According to MACE-MPA-0 (machine-learned potential), Ti4CO3 (Pm-3m) (remark: doubtful: the cell and its end members may not have kept one structure) has an energy of mixing from TiC and TiO in the Fm-3m structure of -94.20 meV/atom.